Computed values

r2SCAN+rVV10 shifted to the HSE06 gap run on Pr2LiRbS4 in Cmcm, no. 63 finished: real part of the refractive index for E ∥ a at 589 nm = 2.41, refractive index n along [010] at λ = 589 nm = 2.34, refractive index n in the crystallographic c direction at λ = 589 nm = 2.37
r²SCAN run on Ir4NiFe5 in P4/mmm, no. 123 finished: magnetic moment per atom = 0.0 μB/atom
r²SCAN run on ZnAgScLa in F-43m, no. 216 finished: λ_dip (reflectance) = 510 nm, reflectivity at the bottom of the spectral dip = 33 %
r²SCAN run on SnCuYS3 in Pnma, no. 62 finished: ⟨V_Bader⟩(Y) = 14.9 Å^3, ⟨V_Bader⟩(Cu) = 12.7 Å^3, ⟨V_Bader⟩(Sn) = 21.4 Å^3, ⟨V_Bader⟩(S) = 25.0 Å^3
r2SCAN+rVV10 run on AlGaAg2Te4 in I-4, no. 82 finished: electron effective mass in the ab plane = 0.13 mₑ, electron effective mass along c = 0.13 mₑ
r²SCAN run on AlZn4Ba4 in P42/n, no. 86 finished: Vzz at the Ba nucleus = -9.34 ×10²¹ V/m², asymmetry parameter η of the Ba EFG tensor = 0.42, absolute value of the nuclear quadrupole coupling constant of barium = 53.3 MHz, frequency of the uppermost Ba NQR line = 27.4 MHz, Vzz at the Zn nucleus = -5.23 ×10²¹ V/m², asymmetry parameter η of the Zn EFG tensor = 0.04
r²SCAN run on MgCu4Sb2 in P42/mnm finished: ΔHf = 0.0 eV atom⁻¹
r2SCAN+U run on TlVCl2F in P4/mmm finished: Cl 3p electron count per atom (filled states) = 5.5, occupied Cl 3p band centre relative to the VBM = -4.08 eV, F 2p electron count per atom (filled states) = 5.7, occupied F 2p band centre relative to the VBM = -5.01 eV
r²SCAN run on Sc5Ge2Bi2 in Cmce finished: volume per atom = 23 A^3/atom
r²SCAN run on AuSbAs2 in R3m, no. 160 finished: real relative permittivity (n² − k²) at 633 nm = -41, imaginary part of the dielectric function at 633 nm = 20
HSE run on TcFe2Ba3O9 in P-3m1, no. 164 finished: largest magnitude of the magnetisation integrated over one Fe-centred atomic sphere = 3.90 μB, largest magnitude of the magnetisation integrated over one Tc-centred atomic sphere = 0.52 μB
r²SCAN run on indium antimonate in I41md, no. 109 finished: electron effective mass in the ab plane = 0.25 mₑ, electron effective mass along c = 0.22 mₑ